crystal & space group & system & functional & remark & result \\
\hline
cubic yttrium oxide & - & Zr–Zr complex (Zr_{Y}–Zr_{Y}), in its lowest form at each charge & DFT (r2SCAN) & the pair may not be bound; not checked against measurements & (2+/0) transition level above the valence band 4.06 eV; pressure derivative of the (+2/0) level position above the valence-band maximum 13 meV/GPa; pressure coefficient of E_C − ε(+2/0) 14 meV/GPa \\
gallium zinc oxide (amorphous, 1 Ga per 1 Zn) & - & O atom (bonded to 2 Ga and 2 Zn; 2.77 Å from the defect) at an O vacancy with one H 4.0 Å away (charge -1; as H on metal; the missing O was bonded to 2 Ga and 2 Zn; the metals nearest to the vacant site are Ga at 1.3 Å, Zn at 1.8 Å, Zn at 2.1 Å, Zn at 3.2 Å and Zn at 3.4 Å) & DFT (r2SCAN) & such values missed their lab check; a learned potential made the glass; metals trap two of the electrons & ¹⁷O QCC (C_Q) -3.13 MHz; asymmetry η_Q of the quadrupole coupling tensor 0.56 \\
CO2* → CO* + O* on Al-terminated RuAl(100) with 11.2 CO nm⁻² preadsorbed & - & 1.07 nm² cell & harmonic transition-state theory on optB88-vdW//rev-vdW-DF2 & the same calculation in rev-vdW-DF2 missed its lab check on clean surfaces' barriers; an adsorbed state may be short-lived; the layer rearranges into a higher form than its reference, and a lower one may exist & log10(k_f/s⁻¹) at 200 °C 0.3; log10(k_f/s⁻¹) at 300 °C 2.1; log10(k_f/s⁻¹) at 400 °C 3.4 \\
SnCuCa & Imm2 & r2SCAN structure, axes a < c < b & hybrid DFT (HSE06) & - & Sharvin conductance per unit area through the (001) plane 0.211 ×10¹⁵ S/m²; Sharvin conductance per unit area through the (100) plane 0.380 ×10¹⁵ S/m²; Sharvin conductance per unit area through the (010) plane 0.225 ×10¹⁵ S/m²; Sharvin conductance per unit area through the (110) plane 0.375 ×10¹⁵ S/m²; Sharvin conductance per unit area through the (101) plane 0.344 ×10¹⁵ S/m²; Sharvin conductance per unit area through the (011) plane 0.215 ×10¹⁵ S/m² \\
c-SrTiO3:Sn (Pm-3m) with Sn_Ti on 6.25% of Ti sites, 1.0×10²¹ cm⁻³ & - & periodic array of neutral dopants, at the undoped r2SCAN lattice, no spin-orbit coupling & DFT (r2SCAN) & not checked against measurements; forms that distort the whole host were lower & doping-induced shift of the lowest level of the split conduction band edge 0.056 eV; unfolded spectral weight of the lowest component of the split conduction band minimum 74 %; doping-induced shift of the second-lowest level of the split conduction band edge 0.350 eV; spectral weight of the second-lowest level formed by splitting of the conduction band edge E_c 18 % \\
gas-phase dissociative ionization e⁻ + BBr3(PMe3) → BBr2(PMe3)⁺ + Br + 2 e⁻ & - & - & CCSD(T)//ωB97X-D3(BJ) & not checked against measurements & thermodynamic threshold energy at 0 K 9.39 eV \\
monoclinic zirconia & - & Te replacing O, charge -1, spin 1/2, on the O site with 3 Zr at a mean 2.09 Å, about C1 symmetry, nucleus: O with 4 Zr at 2.14 to 2.23 Å, 2.14 Å from the atom with the most spin & DD-PBE0 on HSE06 geometries & - & isotropic ¹⁷O hyperfine constant A_iso 1.64 MHz; axial component of the ¹⁷O hyperfine tensor, (A∥ − A_iso)/2 -3.12 MHz; ¹⁷O NQCC -0.95 MHz; Voronoi spin population of the atom 0.039 electrons \\
magnesium oxide & - & Pd replacing Mg, net spin 2 μB at charge 0 and 1 μB at charge -1 & HISS + one-dimensional multiphonon theory with HSE06 coupling & from an extrapolated curve; depends on where the coupling is taken; such values missed their lab check badly, and real capture can be far faster & electron-capture cross section of the 0 charge state at 300 K, direct multiphonon process 5.4e-18 cm² \\
reaction HfCp2(NH)Cl* + H* → HfCp2(NH)* + HCl* on Hf/N-terminated HfN(100) & - & - & rev-vdW-DF2 & this method missed its lab check; the barrier may be far too high, as the path may not begin at the reactant's lowest pose; the path's real top is probably higher; probably too high; only an estimate, as no saddle converged; a reactant or product has no intact minimum & reaction barrier referenced to the separately adsorbed reactants 3.54 eV \\
amorphous Si2N2O with 1.7 NH2, 3.4 OH and 3.4 NH per nm² & - & reaction NH2* + H2S → SH* + NH3 (surface group's replacement), 1.18 nm² cell & HSE06-D3(BJ)//r2SCAN+rVV10 & its edge-sharing tetrahedra may be unusually reactive; one patch of a glass that a learned potential made & calculated thin-slab band gap including surface states after the reaction and removal of any gaseous product 5.26 eV; E_HOMO − E_vac of the slab after the reaction step with any gaseous product removed -6.53 eV; E_LUMO of the reacted slab vs. vacuum (any gas-phase product removed) -1.27 eV \\
silicon & - & Au–F complex (Au_{Si}–F_{i}), in its lowest form at each charge & DFT (r2SCAN) & the spin is unsure & (0/−) acceptor level above the valence band 0.67 eV; pressure derivative of the (0/-1) level position above the valence-band maximum -3 meV/GPa; pressure coefficient of E_C − ε(0/-1) -15 meV/GPa \\
amorphous InGaZnO4 with a low mass density of 4.75 g cm⁻³ & - & O atom (bonded to 2 Ga and 1 Zn; 2.88 Å from the defect) at an O vacancy with one H 4.3 Å away (charge +1; as H on metal; the missing O was bonded to 2 In and 1 Ga; the metals nearest to the vacant site are Ga at 1.9 Å, In at 2.4 Å, In at 2.9 Å, Zn at 3.3 Å and Zn at 4.0 Å) & DFT (r2SCAN) & such values missed their lab check; a learned potential made the glass & ¹⁷O QCC (C_Q) 4.60 MHz; asymmetry η_Q of the quadrupole coupling tensor 0.75 \\
isolated W adatom at the B-type step (triangular microfacet) on Ru(0001) & - & - & transition-state theory on PBEsol & the same calculation in r2SCAN+rVV10 missed its lab check on barriers; the adatom is metastable, as it's lower once it enters or rearranges the surface & hopping rate per path for step descent at 25 °C 6.3e-09 s⁻¹; hopping rate per path for step descent at 100 °C 8.6e-05 s⁻¹; hopping rate per path for step descent at 250 °C 4.5 s⁻¹; hopping rate per path for step descent at 400 °C 1800 s⁻¹ \\
oxygen interstitial near the heterointerface of an amorphous HfO2 film on amorphous InGaZnO4 & - & 1.1 Å into the amorphous HfO2 from interface 2, bonded to 1 Hf + 1 O + 1 Zn at charge +2, bonded to 3 Hf at charge -2 & hybrid DFT (HSE06) & one site in one model; a metastable level; this method missed its lab check; includes rebonding & 1D configuration coordinate offset ΔQ, charge states -1/-2 6.9 amu^½ Å \\
4H-silicon carbide & P63mc & Mg–C complex (Mg_{Si}–C_{i}), 4H polytype, charge -1, spin 1/2, on the quasi-cubic site of Si, about Cs symmetry, nucleus: C with 3 Si at 1.82 Å and 1 Mg at 2.05 Å, 2.95 Å from the atom with the most spin, mean of 2 alike & DD-PBE0 on HSE06 geometries & - & ¹³C isotropic hyperfine parameter a_iso 7.84 MHz; dipolar part of the ¹³C hyperfine interaction, (A∥ − A_iso)/2 1.38 MHz; Voronoi spin population of the atom 0.011 electrons \\
Zn4SeS3 & P-43m & O replacing Se, an ordered alloy & hybrid DFT (HSE06) & - & only stable charge state 0.00 e \\
gaseous MoCl3Br & - & name: bromotrichloromolybdenum & binary-encounter-Bethe (BEB) theory on G0W0 levels//ωB97X-D3(BJ) & not checked against measurements & total electron-impact ionization cross section Q_ion(10 eV) 0.114 Å²; total electron-impact ionization cross section Q_ion(12 eV) 0.528 Å²; total electron-impact ionization cross section Q_ion(15 eV) 3.09 Å²; total electron-impact ionization cross section Q_ion(20 eV) 8.00 Å²; total electron-impact ionization cross section Q_ion(30 eV) 14.0 Å²; total electron-impact ionization cross section Q_ion(50 eV) 18.5 Å² \\
C on Si's site with added F near the interface of nitrided SiO2 on the polar faces of 4H-SiC & - & 0.7 Å into the 4H-SiC from interface 1, the Si face, (0001), of 4H-SiC against nitrided SiO2 & DFT (r2SCAN) & one site in one model; the same calculation in HSE06 missed its lab check & thermodynamic transition level ε(+1/-1) relative to the 4H-SiC valence band maximum 1.13 eV \\
bare (111) face of Cu2O & - & intact adsorbed HCOOH, coverage 0.81 per nm² & r2SCAN on r2SCAN+rVV10 geometries & another termination may be more stable; the surface is metastable, as it has a lower form; partly dissociated, with a bond stretched by over 18%; includes a rearrangement of the slab & ΔE_vac relative to the adsorbate-free surface -0.34 eV \\
aluminum nitride & - & Hf–Zr complex (Hf_{Al}–Zr_{Al}), charge 0, spin 1, about Cs symmetry, nucleus: Zr with 5 N at 2.09 to 2.79 Å, part of the defect and with the most spin & DD-PBE0 on HSE06 geometries & hardly checked against measurements for such a metal; the ground state is unsure; the orbital term is left out, and may be large; the isotropic part lacks core polarization & ⁹¹Zr anisotropic hyperfine coupling constant b (A∥ = a + 2b) -7.92 MHz \\
clean bixbyite-type In2O3(111) surface & - & band of the antisymmetric In-O stretch of O bonded to Hf and three In (mixed with the In-O stretch of O bonded to Hf and two In; one mode per cell) at the reacting site after the step HfCl4 → HfCl3* + Cl*, 1.8 nm² cell & DFT (PBEsol) & not checked against measurements; the product may have lower forms; less sure, as it couples to atoms that were held & IR intensity per cell with the field normal to the surface 6.4 km/mol \\
pristine Ti(0001) & - & S atom (in C2H5S; bonded to C, and to 4 Ti of the surface) of reacted EtSH (split into C2H5S (on Ti) and H (on Ti)), coverage 0.84 per nm² & PBEsol ΔSCF on r2SCAN+rVV10 geometries & its lab check passed, but had no case like this; other products may be lower & S 2p3/2 binding energy (referenced to the Fermi level, calibrated to one measured line) 162.80 eV \\
MoO2(NH2)Br + NH3 → MoO2(NH2)2 + HBr (gas-phase protonolysis) & - & - & ωB97X-D3(BJ) & - & ΔS_r(T = 298 K, P = 1 bar) -5.8 J/(mol K); change in zero-point energy on reaction -11.4 kJ mol⁻¹ \\
monoclinic hafnium oxide & - & S–H complex (S_{O}–H_{i}), charge 0, spin 1/2, on the O site with 3 Hf at a mean 2.08 Å, about C1 symmetry & r2SCAN on HSE06 geometries & this charge is never the stable one & combined contribution of all hydrogen atoms to the net spin magnetisation 0.36 electrons; combined contribution of all hafnium atoms to the net spin magnetisation 0.14 electrons; combined contribution of all oxygen atoms to the net spin magnetisation 0.19 electrons; combined contribution of all sulfur atoms to the net spin magnetisation 0.31 electrons \\